Q: What does PBEsol+D3(BJ) give for MgZn7S4O4 (Cm) (remark: doubtful: it includes the strain energy of another functional's geometry)?
A: The formation energy is -1.22 eV per atom.

Q: What does HSE give for orthorhombic SnNi2Hf2 (Cmmm)?
A: The formation energy is -0.54 eV per atom.

Q: What does HSE give for orthorhombic IrBaO2 (Cmcm) (remark: doubtful: it includes the strain energy of another functional's geometry)?
A: The formation energy is -1.61 eV per atom.

Task: estimate the r²SCAN result for tetragonal CuFr5O2Se (P4/mmm).
Answer: formation energy -1.11 eV per atom

Task: estimate the PET-MAD-S 1.6 (machine-learned potential) result for Pt2In2B (Immm).
Answer: formation energy -0.31 eV per atom

Q: What does GGA-PBEsol give for orthorhombic ordered Hf0.25Zr1.75Si (Amm2)?
A: The formation energy is -0.84 eV per atom.

Q: What does HSE give for CsRhS2 (Immm)?
A: The formation energy is -0.75 eV per atom.

Q: What does r²SCAN give for cubic Al2MgCa (Fm-3m)?
A: The formation energy is -0.08 eV per atom.

Q: What does r²SCAN give for hexagonal WTa2N3 (P-62c)?
A: The formation energy is -0.90 eV per atom.

Task: estimate the DFT-LDA result for tetragonal Zn3ZrSc2 (P4/mmm).
Answer: formation energy -0.36 eV per atom

Task: estimate the r2SCAN+D3(BJ) result for monoclinic Al2P2Se5S (Cm).
Answer: formation energy -0.44 eV per atom

Q: What does LAK give for tetragonal ordered In0.5Al0.5S (I4/mcm) (remark: doubtful: it includes the strain energy of another functional's geometry)?
A: The formation energy is -1.09 eV per atom.

Q: What does DFT-LDA give for Mg2Si2PSb2As (C2)?
A: The formation energy is -0.15 eV per atom.

Task: estimate the DFT-LDA result for Sr2MgIn3 (Cm) (remark: doubtful: it includes the strain energy of another functional's geometry).
Answer: formation energy -0.46 eV per atom

Task: estimate the GGA-PBEsol result for orthorhombic OsCuLa2Si6 (Amm2).
Answer: formation energy -0.62 eV per atom

Task: estimate the r²SCAN result for Mg2ZrCu4Ge (P4/mmm).
Answer: formation energy -0.03 eV per atom

Task: estimate the r²SCAN result for monoclinic ordered Ge0.25Si0.75 (C2/m).
Answer: formation energy 0.01 eV per atom

Task: estimate the PET-MAD-S 1.6 (machine-learned potential) result for monoclinic Cs5H4F (C2/m).
Answer: formation energy -0.76 eV per atom

Q: What does r²SCAN give for tetragonal CuRh5 (P4/mmm)?
A: The formation energy is 0.04 eV per atom.

Q: What does r²SCAN give for orthorhombic In3BP2Sb2 (Pmm2)?
A: The formation energy is 0.05 eV per atom.

Q: What does DFT-LDA give for trigonal Cu2BaSrAs2 (P-3m1)?
A: The formation energy is -0.81 eV per atom.

Task: estimate the r²SCAN result for tetragonal NiHfLa (P4/nmm).
Answer: formation energy -0.31 eV per atom

Task: estimate the PET-OMat-S (machine-learned potential) result for Mg2ZnN2 (C2/m).
Answer: formation energy -0.51 eV per atom

Task: estimate the r2SCAN+D3(BJ)-ATM result for K3CuC4N4 (R3c).
Answer: formation energy -0.37 eV per atom

Q: What does GGA-PBEsol give for tetragonal Al2LaSb (P4/mmm)?
A: The formation energy is -0.47 eV per atom.

Task: estimate the HSE result for rhombohedral AlGa4PSb4 (R3m).
Answer: formation energy -0.26 eV per atom

Q: What does PET-OMat-S (machine-learned potential) give for monoclinic Al4AgZnAu4Sr2 (C2/m)?
A: The formation energy is -0.53 eV per atom.

Task: estimate the r²SCAN result for monoclinic Bi3In4SbS12 (Pm).
Answer: formation energy -0.61 eV per atom

Task: estimate the DFT-LDA result for AgHg2InSe3S (Cm).
Answer: formation energy -0.33 eV per atom

Q: What does r2SCAN+SOC give for tetragonal Bi4Pd4Zr3 (I-42m)?
A: The formation energy is -0.56 eV per atom.

Q: What does GGA-PBEsol give for tetragonal Mg2GeSiP4 (I-4)?
A: The formation energy is -0.36 eV per atom.

Task: estimate the PET-OMAD-S (machine-learned potential) result for orthorhombic Al2GaBP4 (Amm2).
Answer: formation energy -0.32 eV per atom